* monoclinic InGa2Al3P6 in Pm: PET-OMat-S+D3(BJ) (machine-learned potential) VRH shear modulus G 44.51 GPa, Hill-averaged Young's modulus 112.9 GPa
* orthorhombic cadmium selenite in Pnma: HSE06@PBE calculated Eg (direct) 4.735 eV
* Ge3Si in P63mc: PET-OMat-S (machine-learned potential) volume per atom 22.9 Å³/atom
* ZnSiO3 in C2/m, +3% uniaxial strain along [010]: LAK (remark: doubtful) directionally averaged hole effective mass (harmonic mean) 1.838 m_e
* monoclinic CoPt4Pd3Si8 in Pm: DFT-PBEsol average DOS within approximately ±0.4 eV of the Fermi level 0.251 states/eV per atom
* monoclinic AgCrOF3 in P2_1: PBE+U highest spin magnetic moment among all atomic sites 2.720 Bohr magnetons
* rhombohedral GeBi2S2Te2 in R-3m: rev-vdW-DF2 density ρ 7.093 g cm⁻³, average nearest-neighbor distance ⟨dNN⟩ 2.896 Å, cell parameter a 4.103 Å, cell parameter along the c axis 39.01 Å, average distance from the Bi site to its 3 nearest neighbors 3.024 Å
* half-Heusler ScNiBi in F-43m: DFT-r2SCAN (remark: doubtful: the gap is so narrow that the bands may be inverted) directionally averaged hole effective mass (harmonic mean) 0.257 m_e